Computed values

We ran DFT (r2SCAN) on trigonal TlAgPtF6 (space group P312) and found that its effective mass of electrons is 1.53 m0.